First-principles data

PBE run on ScHf3 intermetallic, (0001) surface slab, thickness ~10 Å, Zr replacing the outermost Hf atoms finished: average nearest-neighbor distance = 3.009 Å, vertical distance between the top and bottom atoms = 7.744 Å, nearest-neighbor distance between a substituted site and the rest of the film = 2.984 Å
r2SCAN+D3(BJ) run on 3R-NbS2 finished: V/N = 19 Å³/atom
HSE06@PBE run on GaAl2PAs2 (11-20) (space group P3m1, trigonal), slab thickness = 4.0 Å finished: theoretical bandgap = 2.6 eV
SevenNet-l3i5 (machine-learned potential) run on AlNbN2Br2 (space group Pm, monoclinic), 2D sheet, 1L (remark: doubtful: it includes the strain energy of another functional's geometry) finished: formation energy from the elements = -0.8 eV per atom
PET-OMAD-S (machine-learned potential) run on HfTi3N4 (space group R-3m), neutral Ti vacancy (site 1 of 2), 32-atom cell, from the pure elements finished: ΔEf = 3.8 eV
PBEsol run on Ti4Nb3Al9 intermetallic (space group P4/mmm, tetragonal), neutral niobium-site vacancy (V_Nb) (site 1 of 2), relative to the pure elements, supercell of 32 atoms finished: ΔEf = 1.6 eV
r2SCAN+rVV10 run on c-BP (110), slab thickness = 20.9 Å finished: IP = 5.7 eV
MACE-MPA-0 (machine-learned potential) run on CuZn (space group R-3m), (11-20) surface, 5.2 Å film finished: surface energy per unit area = 1.1 J/m2
PBE run on Cs2SnI6 double perovskite (111), slab thickness = 13.9 Å finished: theoretical bandgap = 0.5 eV
r²SCAN run on hafnium zirconium tantalum selenide HfZrTaSe6, bismuth on the selenium site (Bi_Se) (next to 2 Ta and 1 Zr) in a sheet, 1 of 18 replaced finished: electronic density of states near the Fermi level (within about 0.4 eV) = 0.299 states/eV per atom
PBE run on Li2TaSbO6 (space group R-3), neutral Li vacancy, 40-atom cell (remark: doubtful: the cells may differ in a second way, such as a distortion that only some of them made, so their differences needn't come from the stated change) finished: mean radial shift ⟨Δr⟩ of the defect's first neighbours (negative if inward) = 0.108 Å, maximum host-atom displacement = 0.701 Å
PET-MAD-S 1.6 (machine-learned potential) run on YLuB4C4 (space group P4/m, tetragonal) finished: aggregate shear-wave velocity VS = 4.158 km s⁻¹, Debye temperature derived from elastic moduli = 636.7 K
PBE run on Ta3Sn intermetallic (space group Pm-3n, cubic), niobium on the tantalum site (Nb_Ta), 1 of 24 replaced (remark: doubtful) finished: electronic density of states near the Fermi level (within about 0.4 eV) = 0.922 states/eV per atom
WC run on rutile-type IrO2 (001), slab thickness = 4.7 Å (remark: doubtful: it includes the strain energy of another functional's geometry) finished: surface energy per unit area = 2.9 J/m2
PBE0@PBE run on HfSiO4 (space group Cmmm), (010) surface, 13.1 Å film finished: IP = 8.9 eV
PW91 run on β-SiC, antimony on the silicon site (Sb_Si), 1 of 27 replaced finished: theoretical largest Eg near the Fermi energy = 1.368 eV, theoretical occupied-unoccupied gap = 0.000 eV [measured: undoped SiC (3C, F-43m): band gap 2.2 eV (298 K)]
HSE06@PBE run on moganite (SiO2) (space group C2/c), (001) surface, 3.4 Å film finished: E_vac − E_CBM = 3.0 eV [measured: SiO2 (amorphous): electron affinity 0.9 eV (298 K)]
PBE run on Ag3AsO4 (space group P-43n, cubic), tin on the arsenic site (Sn_As), 1 of 4 replaced finished: unit-cell parameter a = 6.237 Å, ⟨dNN⟩ (dopant site, 4-fold coordination) = 1.994 Å, change in average atomic volume = 0.292 %
SevenNet-l3i5 (machine-learned potential) run on aluminum scandium oxide AlScO3 (space group R32, rhombohedral) finished: bulk modulus B = 196 GPa [measured: AlScO3 (orthorhombic perovskite, Pnma): bulk modulus 232 GPa (298 K)]
WC run on Fe, (001) surface slab, thickness ~13 Å, Ta replacing the outermost Fe atoms finished: WF = 4.4 eV
PBEsol run on NiAuSn8 intermetallic (space group C222, orthorhombic), (010)-oriented surface, slab thickness = 11.4 Å (remark: doubtful) finished: electronic density of states near the Fermi level (within about 0.2 eV) = 0.456 states/eV per atom
LDA run on scandium niobium selenide ScNbSe4 (space group P2/m, monoclinic), 2D sheet, 1L finished: electronic density of states near the Fermi level (within about 0.2 eV) = 0.156 states/eV per atom
PBE run on Ca3BN3 (110) (space group P4/mmm, tetragonal), slab thickness = 7.6 Å finished: average nearest-neighbor distance = 1.892 Å, distance between the top and bottom atomic planes of the slab = 5.070 Å, closest atom–atom distance = 1.356 Å
PBE run on Mo3SeS5, 2D sheet (remark: doubtful) finished: IP = 5.6 eV